Compound & Case & Functional & Remark & Result \\
\hline
O vacancy with added H and F near the interface of GeO2 on Ge(001) & within non-crystalline GeO$_{2}$, 0.4 Å from interface no. 1 & HSE06 & one site in one model & net spin moment (charge state +2) 0.00 μB \\
a C vacancy near the interface of SiO2 on 4H-SiC(11-20) & 2.3 Å into the 4H-SiC from interface 1, at a site bonded to 4 Si & HSE06 & one site in one model; the carrier is trapped on other atoms nearby; involves a charge that breaks a bond of the interface's own & net spin moment (charge state +1) 1 μB; shortest distance across the vacancy, Si-Si (charge state +1) 3.05 Å; largest Hirshfeld spin of one atom, on C (charge state +1) 0.56 μB \\